Simulation summary

According to r2SCAN, CuAl₂ intermetallic [I4₁/amd] has an energy width ΔE of the hyperbolic window of 0.00 eV and an avg. Im ε_inter for λ from 800 to 2500 nm of 53.

At the r2SCAN level, Sr₃Ag₂Au₄ intermetallic [C2/m] shows an energy width ΔE of the hyperbolic window of 0.00 eV and an avg. Im ε_inter for λ from 800 to 2500 nm of 17.

According to r2SCAN, Pd₄Pt₃Ga intermetallic [C2/m] has an energy width ΔE of the hyperbolic window of 0.00 eV and an avg. Im ε_inter for λ from 800 to 2500 nm of 52.

According to r2SCAN, the gadolinium silicide GdSi₂ [P6/mmm] has an energy width ΔE of the hyperbolic window of 0.00 eV and an avg. Im ε_inter for λ from 800 to 2500 nm of 60.

At the r2SCAN level, Sc₅NiPd₄ intermetallic [P4/mmm] shows an energy width ΔE of the hyperbolic window of 0.00 eV and an avg. Im ε_inter for λ from 800 to 2500 nm of 11.

At the r2SCAN level, Ca₂Mg₃Cu intermetallic [P6₃/mmc] shows an energy width ΔE of the hyperbolic window of 0.00 eV and an avg. Im ε_inter for λ from 800 to 2500 nm of 38.

According to r2SCAN, the lanthanum nickel silicide La₃Ni₇Si₄ [C2/m] has an energy width ΔE of the hyperbolic window of 0.00 eV and an avg. Im ε_inter for λ from 800 to 2500 nm of 39.

At the r2SCAN level, NiPd intermetallic [Pmma] shows an energy width ΔE of the hyperbolic window of 0.00 eV and an avg. Im ε_inter for λ from 800 to 2500 nm of 46.

According to r2SCAN, Ba₂AuIn₇ intermetallic [P4̄m2] has an energy width ΔE of the hyperbolic window of 0.00 eV and an avg. Im ε_inter for λ from 800 to 2500 nm of 27.

According to r2SCAN, Ba₂Pt₄AuIn₃ intermetallic [P4̄m2] has an energy width ΔE of the hyperbolic window of 0.00 eV and an avg. Im ε_inter for λ from 800 to 2500 nm of 31.

According to r2SCAN, Ba₂Au₃Zn₄Bi intermetallic [P4̄m2] has an energy width ΔE of the hyperbolic window of 0.00 eV and an avg. Im ε_inter for λ from 800 to 2500 nm of 40.

According to r2SCAN, Pt₂Cu₂Zn₇ intermetallic [Imm2] has an energy width ΔE of the hyperbolic window of 0.00 eV and an avg. Im ε_inter for λ from 800 to 2500 nm of 41.

According to r2SCAN, IrPd₂Ga₈ intermetallic [C2/m] has an energy width ΔE of the hyperbolic window of 0.00 eV and an avg. Im ε_inter for λ from 800 to 2500 nm of 45.

According to r2SCAN, LaZn₂Al₅ intermetallic [Immm] has an energy width ΔE of the hyperbolic window of 0.00 eV and an avg. Im ε_inter for λ from 800 to 2500 nm of 52.

According to r2SCAN, Sc₄PtCu₂Zn intermetallic [R3̄m] has an energy width ΔE of the hyperbolic window of 0.00 eV and an avg. Im ε_inter for λ from 800 to 2500 nm of 31.

According to r2SCAN, Ca₃Ag₉Al₂ intermetallic [Immm] has an energy width ΔE of the hyperbolic window of 0.00 eV and an avg. Im ε_inter for λ from 800 to 2500 nm of 52.

According to r2SCAN, RhPt₅In₂ intermetallic [Pbam] has an energy width ΔE of the hyperbolic window of 0.00 eV and an avg. Im ε_inter for λ from 800 to 2500 nm of 31.

According to r2SCAN, Ca3Rh4Ge4 [Immm] has an energy width ΔE of the hyperbolic window of 0.00 eV and an avg. Im ε_inter for λ from 800 to 2500 nm of 32.

According to r2SCAN, CaAg₃Zn₈ intermetallic [P3m1] has an energy width ΔE of the hyperbolic window of 0.00 eV and an avg. Im ε_inter for λ from 800 to 2500 nm of 69.

According to r2SCAN, the lanthanum platinum aluminum silicide LaPt₂Al₄Si [P4/nmm] has an energy width ΔE of the hyperbolic window of 0.00 eV and an avg. Im ε_inter for λ from 800 to 2500 nm of 32.

At the r2SCAN level, MgCuAl intermetallic [Imma] shows an energy width ΔE of the hyperbolic window of 0.00 eV and an avg. Im ε_inter for λ from 800 to 2500 nm of 54.

At the r2SCAN level, Nb₂RuAu intermetallic [I4/mmm] shows an energy width ΔE of the hyperbolic window of 0.00 eV and an avg. Im ε_inter for λ from 800 to 2500 nm of 34.

According to r2SCAN, Cu₅Zn₃ intermetallic [Cmmm] has an energy width ΔE of the hyperbolic window of 0.00 eV and an avg. Im ε_inter for λ from 800 to 2500 nm of 5.1.

According to r2SCAN+rVV10, SrHfAs2 [R3m] has an energy width ΔE of the hyperbolic window of 0.12 eV and an avg. Im ε_inter for λ from 800 to 2500 nm of 11.